Simulation summary

compound & system & method & remark & result \\
\hline
Cl-doped amorphous In-Zn-O (one Cl_O, In:Zn = 1:5) & mean across sites & HSE06 & a learned potential made the glass; not checked against measurements; the sites that gave a value needn't be typical & reaction energy E$_{r}$ for occupying the vacant O site from ½Cl$_{2}$ (charge state going from 0 to +1, electron chemical potential at the CBM, negative if downhill) -2.26 eV; reaction energy E$_{r}$ for occupying the vacant O site from ½Cl$_{2}$ (charge state going from +2 to +1, electron chemical potential at the CBM, negative if downhill) -2.04 eV \\
one Cl atom replacing one O atom in amorphous In-Ga-Zn oxide (In:Ga:Zn atomic ratio 3:1:1) & oxygen site, original nearest neighbors: Ga 1.83 Å, In 2.07 Å, In 2.20 Å & HSE06 (relaxed in HSE06) & a learned potential made the glass; not checked against measurements; one site in one model; includes a lasting rearrangement of the glass & reaction energy E$_{r}$ for occupying the vacant O site from ½Cl$_{2}$ (charge state going from 0 to +1, electron chemical potential at the CBM, negative if downhill) -2.09 eV; reaction energy E$_{r}$ for occupying the vacant O site from ½Cl$_{2}$ (charge state going from +2 to +1, electron chemical potential at the CBM, negative if downhill) -2.27 eV \\
N-doped amorphous Ga-Zn-O (one N_O, Ga:Zn = 5:1) & in place of an O atom that had two Ga neighbors at 1.81 and 1.92 Å and one Zn neighbor at 2.02 Å & r²SCAN & a learned potential made the glass; not checked against measurements, and a related check on crystals missed; one site in one model & reaction energy E$_{r}$ for occupying the vacant O site from ½N$_{2}$ (charge state going from 0 to -1, electron chemical potential at the CBM, negative if downhill) -0.35 eV; reaction energy E$_{r}$ for occupying the vacant O site from ½N$_{2}$ (charge state going from +2 to -1, electron chemical potential at the CBM, negative if downhill) -1.13 eV \\